Calculated properties

## orthorhombic zinc orthostannate (010) [spinel (110)]/silica(100) (I-42d) heterojunction
r2SCAN+rVV10 with HSE06 band edges results
barrier height for holes going from Zn2SnO4 to SiO2: 1.17 eV
barrier height for electrons going from SiO2 to Zn2SnO4: -3.84 eV

## tetragonal dizirconium silicide (211) grown on hexagonal tungsten disulfide (0001)
r2SCAN+rVV10 results
remark: this method failed a lab check: work of separation
work of separation W_sep: 1.05 J/m^2